- amorphous InGaZnO4 of low density (4.75 g/cm³), In atom (neighbours O at 2.06, 2.12 and 2.12 Å; nearest metal Zn at 3.10 Å; 1.82 Å from the defect) with the most spin in its sphere at an O vacancy (charge +1; the missing O was bonded to 1 In, 1 Ga and 1 Zn; nearest metals In at 1.8 Å, Zn at 2.0 Å, Ga at 2.8 Å, In at 3.6 Å and Zn at 4.0 Å): LAK on r2SCAN geometries (remark: a learned potential made the glass; this form is never the stable one in HSE06) s contribution to the local spin moment in the PAW sphere 0.137 electrons, p spin population ρ$_p$ inside the atom's PAW sphere 0.108 electrons, atomic d spin population ρ$_d$ within the PAW radius -0.003 electrons
- gallium zinc oxide (amorphous, 1 Ga per 1 Zn), O atom (neighbours Ga at 1.92 Å (which has 3 O), Ga at 1.97 Å (5 O), Zn at 2.01 Å (4 O), Zn at 2.08 Å (5 O); 3.18 Å from the defect) at an O vacancy (charge +1; the missing O was bonded to 1 Ga and 3 Zn; nearest metals Ga at 1.9 Å, Zn at 2.5 Å, Zn at 2.6 Å, Zn at 2.7 Å and Ga at 3.6 Å): r²SCAN (remark: a learned potential made the glass; this form is never the stable one in HSE06) s contribution to the local spin moment in the PAW sphere 0.007 electrons, p spin population ρ$_p$ inside the atom's PAW sphere 0.051 electrons
- gallium zinc oxide (amorphous, 5 Ga per 1 Zn), H atom (neighbours Ga at 1.56 Å (which has 3 O), Zn at 1.98 Å (4 O), Zn at 2.03 Å (4 O); nearest O at 2.36 and 2.45 Å) at an O vacancy holding one H (charge 0; as H on metal; the missing O was bonded to 2 Ga and 2 Zn; nearest metals Zn at 1.8 Å, Ga at 1.9 Å, Zn at 2.2 Å, Ga at 2.3 Å and Ga at 3.2 Å): HSE06 on r2SCAN geometries (remark: a learned potential made the glass; this form is never the stable one in HSE06) s contribution to the local spin moment in the PAW sphere 0.002 electrons
- gallium zinc oxide (amorphous, 1 Ga per 2 Zn), Zn atom (neighbours O at 1.85, 1.94, 1.96 and 2.06 Å; nearest metal Zn at 2.75 Å; 4.87 Å from the defect) at an O vacancy holding one H (charge 0; as H on metal; the missing O was bonded to 2 Ga and 1 Zn; nearest metals Zn at 1.6 Å, Ga at 1.8 Å, Zn at 3.0 Å, Ga at 3.0 Å and Zn at 3.4 Å): LAK on r2SCAN geometries (remark: a learned potential made the glass; this form is never the stable one in HSE06) s contribution to the local spin moment in the PAW sphere -0.002 electrons, p spin population ρ$_p$ inside the atom's PAW sphere -0.002 electrons, atomic d spin population ρ$_d$ within the PAW radius 0.003 electrons
- amorphous In-Ga-Zn oxide (In:Ga:Zn = 1:2:1), In atom (neighbours O at 2.12, 2.15, 2.21, 2.22, 2.27 and 2.27 Å; nearest metal Ga at 2.99 Å; 4.83 Å from the defect) at an O vacancy (charge +1; the missing O was bonded to 2 Ga and 1 Zn; nearest metals Ga at 1.6 Å, Zn at 2.6 Å, Ga at 2.7 Å, Ga at 2.9 Å and Ga at 3.1 Å): LAK on r2SCAN geometries (remark: a learned potential made the glass; this form is never the stable one in HSE06) s contribution to the local spin moment in the PAW sphere 0.002 electrons, p spin population ρ$_p$ inside the atom's PAW sphere 0.001 electrons, atomic d spin population ρ$_d$ within the PAW radius 0.001 electrons
- amorphous Ga2O3, Ga atom (neighbours O at 1.92, 1.96, 1.97, 2.09, 2.14 and 2.17 Å; nearest metal Ga at 3.08 Å; 4.97 Å from the defect) at interstitial H (charge 0; as a hydroxyl; nearest metals Ga at 2.4 Å, Ga at 2.6 Å, Ga at 2.6 Å, Ga at 3.2 Å and Ga at 3.2 Å): HSE06 on r2SCAN geometries (remark: a learned potential made the glass; this form is never the stable one in HSE06) s contribution to the local spin moment in the PAW sphere 0.011 electrons, p spin population ρ$_p$ inside the atom's PAW sphere 0.006 electrons, atomic d spin population ρ$_d$ within the PAW radius 0.001 electrons